Calculated properties

otherwise clean AlAs(110) surface, reaction CH3* + H* → CH4(g) (recombinative desorption) at two bonded surface atoms (Al-CH3 and As-H), A_cell = 1.36 nm² by r2SCAN+rVV10 (remark: its k-points omit Γ, so the gap may be too wide) → lowest unoccupied eigenvalue of the final-state slab (E_vac = 0, any gas-phase product removed) -3.96 eV
Si0.5Ge0.5(100), with OH on each dimer's Si and H on its Ge, on alternate sides of the row, etch step (*GeH)(*Si)2Si(OH) + HCl(g) → (*GeH)(*Si)2SiCl + H2O(g) (HCl replacing OH), at the Si that starts bonded to O at 1.66, Si at 2.35, Si at 2.36 and Ge at 2.47 Å, whose 1.66 Å bond breaks, 1.22 nm² cell by HSE06-D3(BJ)//r2SCAN+rVV10 (remark: its k-points omit Γ, so the gap may be too wide; one random arrangement of the alloy) → lowest unoccupied eigenvalue of the reacted slab, referenced to the vacuum level, with no gas-phase products present -3.28 eV
β-Si3N4(0001) with 6.0 F and 6.0 NH per nm², etch step (*N)SiF3 + CH3F(g) → *N(CH3) + SiF4(g) (CH3F breaking the last Si-N back bond; once the site has reacted with 2 HF), 1.50 nm² cell by HSE06-D3(BJ)//r2SCAN+rVV10 (remark: one edge is a state of the slab's back) → lowest unoccupied eigenvalue of the reacted slab, referenced to the vacuum level, with no gas-phase products present -1.64 eV
hydroxylated α-cristobalite SiO2(101) (single silanols, 4.9 OH/nm²), reaction O-SnMe3* + H2O → O-SnMe2(OH)* + CH4 (co-reactant's ligand exchange; following O-H* + SnMe4 → O-SnMe3* + CH4; the grafted Sn is bonded to one O of the surface), A_cell = 1.63 nm² by HSE06-D3(BJ)//r2SCAN+rVV10 → lowest unoccupied eigenvalue of the final-state slab (E_vac = 0, any gas-phase product removed) -1.17 eV
4H-SiC(000-1):H surface, reaction NH2(g) + H* → NH3(g) (abstraction by a radical) at a surface C atom, A_cell = 0.98 nm² by r2SCAN+rVV10 (remark: its k-points omit Γ, so the gap may be too wide) → lowest unoccupied eigenvalue of the final-state slab (E_vac = 0, any gas-phase product removed) -2.99 eV